[GGA-PBEsol] PdNiGeSi (Pmc21): electron-phonon resistivity at 300 K = 14.8 uOhm cm
[r2SCAN-L] Sc2BiSbSe4Te2 (Cm) (remark: doubtful): electron effective mass m* = 1.12 m_0
[r²SCAN] ordered GaP0.6Sb0.4 (R3m), under uniaxial strain of +1.6% in the [11-20] direction, other dimensions fixed: lowest Γ-point phonon frequency excluding acoustic modes (imaginary reported as negative) = 39.26 cm-1
[HSE06+D3(BJ)] ordered AlTe0.25Se0.25S0.5 (R3m): bulk modulus B = 37 GPa